Computed values

| crystal | symmetry | theory | density [g/cm³] | energy above competing phases [meV/atom] | cohesive energy [eV/atom] | measured |
|---|---|---|---|---|---|---|
| monoclinic Sr2Nb2O7 | P21 | r2SCAN meta-GGA | 5.17 | -10 | 6.51 | Sr2Nb2O7 (Cmc21): density 5.206 g/cm³ (from XRD lattice parameters) |
| tetragonal AgMg2InTe4 | I-42m | r2SCAN+rVV10 | 4.86 | 9 | 3.10 | - |